When Zn substituting for Ga in Zr6AuGa (space group Pm-3) (1 in 4) is calculated with PBEsol, the substitution energy E_sub is 0.95 eV.

When Nb(As) in Ge2As2Te5 (space group P-3m1) (1 in 8) is calculated with r2SCAN (remark: doubtful: it includes the strain energy of another functional's geometry), the substitution energy E_sub is -0.85 eV.

When Sn(Al) (next to 9 Al and 3 Cr) in gamma2-Cr5Al8 (1 in 16) is calculated with optPBE-vdW (remark: doubtful: it includes the strain energy of another functional's geometry), the substitution energy E_sub is 2.05 eV.

When W(Hf) (14-fold site) in Hf2NiCu3Al2 intermetallic (space group P3m1) (1 in 8) is calculated with vdW-DF3-opt2, the substitution energy E_sub is 2.20 eV.